Simulation summary

otherwise H-saturated Si(111), reaction SiCl4(g) → SiCl3* + Cl* (dissociative adsorption) at two neighbouring top atoms (bare Si and bare Si), cell cross-section 1.15 nm² parallel to the surface / transition-state theory on rev-vdW-DF2//r²SCAN+rVV10 (remark: r2SCAN+rVV10 missed its lab check on barriers) / lg(r/s⁻¹) per free surface site, gas → TS, 1 Torr, 400 °C 2.2 / lg(r/s⁻¹) per free surface site, gas → TS, 1 Torr, 600 °C 2.2 / lg(r/s⁻¹) per free surface site, gas → TS, 1 Torr, 800 °C 2.2 / lg(r/s⁻¹) per free surface site, gas → TS, 1 Torr, 1000 °C 2.3 / log k (base 10, s⁻¹) referenced to the adsorbed state, T = 400 °C 10.4 / log k (base 10, s⁻¹) referenced to the adsorbed state, T = 600 °C 10.9
α-cristobalite SiO2(101) with 4.9 single silanols per nm², etch step (*O)3TiF + HCl(g) → (*O)2TiClF···*OH (HCl adding across the Ti-O back bond; Ti in place of the reacting Si atom), 1.63 nm² cell / transition-state theory on HSE06-D3(BJ)//r²SCAN+rVV10 with a CCSD(T) cluster correction (remark: r2SCAN+rVV10 missed its lab check on barriers) / common logarithm of the rate in s⁻¹ per empty site for crossing the barrier from the gas at 1 Torr and 25 °C -1.6 / common logarithm of the rate in s⁻¹ per empty site for crossing the barrier from the gas at 1 Torr and 250 °C 0.2 / common logarithm of the rate in s⁻¹ per empty site for crossing the barrier from the gas at 1 Torr and 600 °C 1.3 / decadic logarithm of the barrier-crossing rate constant in s⁻¹ from the adsorbed state at 25 °C 0.8 / decadic logarithm of the barrier-crossing rate constant in s⁻¹ from the adsorbed state at 250 °C 5.7 / decadic logarithm of the barrier-crossing rate constant in s⁻¹ from the adsorbed state at 600 °C 8.3